initially bare Mo(110), then modified (added F: 7.2 per nm²), recoil ejection of F from the surface, kick along the outward normal to the F atom, which has 3 F-Mo bonds to the surface and is outermost, 0.84 nm² cell at 0 K by r²SCAN molecular dynamics (remark: not checked against measurements) -> estimated outward translational energy of the desorbed F atom after a recoil of 7.853 eV 2.35 eV